bare Ta(110), ordered monolayer of the phosphonic acid C4H11O3P (R-PO(OH)2 → RPO3* + H2, R = butyl), 3.72 molecules per nm², 2 per cell / BEEF-vdW on rev-vdW-DF2 geometries (remark: this kind of calculation missed its lab check; such changes were mostly too negative) / change in work function after coating (Δφ): -2.56 eV
aqueous [Te(H2PO4)(OH)3], seesaw, singlet, ligand bound by 1 phosphoryl O, protonated at phosphoryl O ×2; ligand, in any protonation state: phosphate / ωB97M-V/SMD//B3LYP-D4 with no outer waters / IAO charge on Te: 2.16 e / intrinsic atomic orbital (IAO) charge of the H2PO4 ligand: -0.85 e / ⟨q_IAO⟩ of the OH ligands: -0.44 e / intrinsic atomic orbital (IAO) charge of the most positive hydrogen: 0.426 e
1T-hafnium disulfide, nickel-for-hafnium substitution (NiHf) / DD-RSH-CAM / nearest-neighbor Ni-S distance (charge state 0): 2.41 Å / displacement of Ni from the lattice site in charge state 0: 0.17 Å / nearest-neighbor Ni-S distance (charge state -1): 2.43 Å / displacement of Ni from the lattice site in charge state -1: 0.00 Å / nearest-neighbor Ni-S distance (charge state -2): 2.53 Å / displacement of Ni from the lattice site in charge state -2: 0.00 Å
gallium nitride, lithium-for-gallium substitution (LiGa), charge -2, C3v symmetry, atom: the defect's Li, with 4 N as neighbours / r2SCAN meta-GGA / largest wavenumber from the one-atom partial Hessian (rest of the lattice frozen): 479 cm⁻¹ / ν̃_E (intermediate-stiffness axis, all other atoms fixed): 478 cm⁻¹ / single-atom vibrational frequency in the softest direction with all other atoms frozen: 460 cm⁻¹